According to ωB97M-V/SMD//B3LYP-D4, the aqueous cleavage of the Si-O bond of Si(OH)3-OGa(OH)2(H2O) (a cluster model of a silicate of Ga) by F⁻ (3 further explicit waters, etchant at 1 mol/L, associative path) (remark: this method missed its lab check; includes the metal's uptake of water; the metal may hold too few waters; forms with a further bridge, which can be much lower, were left out) has an electronic energy of the reactant complex relative to the separated reactants of -98.9 kJ/mol, an electronic energy of the first transition state relative to the separated reactants (Si-F forms) of -24.1 kJ/mol, an electronic energy of the intermediate relative to the separated reactants (adduct) of -91.1 kJ/mol, an electronic energy of the second transition state relative to the separated reactants (Si-O breaks) of -76.4 kJ/mol and an electronic energy of the product complex relative to the separated reactants of -89.6 kJ/mol. At the ωB97M-V/SMD//B3LYP-D4 level, the breaking of the Si–N bond by two molecules of aqueous HF in a Si(NH2)2(OH)-NHSiH3 cluster representing silicon nitride (microsolvated by 3 additional H2O, c(preassociated etchant) = 1 mol/L, associative path) (remark: this method missed its lab check) shows an electronic energy of the reactant complex relative to the separated reactants of -74.1 kJ/mol, an electronic energy of the first transition state relative to the separated reactants (Si-F forms) of -73.6 kJ/mol, an electronic energy of the first intermediate relative to the separated reactants (adduct) of -123.6 kJ/mol, an electronic energy of the second transition state relative to the separated reactants (3 H transfers) of -102.9 kJ/mol, an electronic energy of the second intermediate relative to the separated reactants (adduct) of -157.1 kJ/mol and an electronic energy of the third transition state relative to the separated reactants (Si-F forms) of -128.1 kJ/mol. At the ωB97M-V/SMD//B3LYP-D4 level, hydrolysis of the B-O bond in B(OH)F-OSi(OH)3 (a borosilicate glass cluster model) by water in aqueous solution (associative mechanism, in pure water, 3 extra water molecules treated explicitly) (remark: this method missed its lab check) shows an electronic energy of the reactant complex relative to the separated reactants of -45.0 kJ/mol, an electronic energy of the first transition state relative to the separated reactants (B-O forms) of -39.1 kJ/mol, an electronic energy of the first intermediate relative to the separated reactants (adduct) of -60.7 kJ/mol, an electronic energy of the second transition state relative to the separated reactants (H transfer) of -49.3 kJ/mol, an electronic energy of the second intermediate relative to the separated reactants (adduct) of -50.3 kJ/mol and an electronic energy of the third transition state relative to the separated reactants (H transfer) of -30.4 kJ/mol. According to ωB97M-V/SMD//B3LYP-D4, the aqueous reaction of water with the SiO2 model cluster Si(OSiH3)(OH)F-OSiH3 that breaks the Si–O bond (associative mechanism, in pure water, 3 extra water molecules treated explicitly) (remark: this method missed its lab check) has an electronic energy of the reactant complex relative to the separated reactants of -37.7 kJ/mol, an electronic energy of the first transition state relative to the separated reactants (Si-O forms) of -21.1 kJ/mol, an electronic energy of the first intermediate relative to the separated reactants (adduct) of -25.1 kJ/mol, an electronic energy of the second transition state relative to the separated reactants (3 H transfers) of 7.7 kJ/mol, an electronic energy of the second intermediate relative to the separated reactants (adduct) of -12.1 kJ/mol and an electronic energy of the third transition state relative to the separated reactants (Si-O breaks) of -8.1 kJ/mol.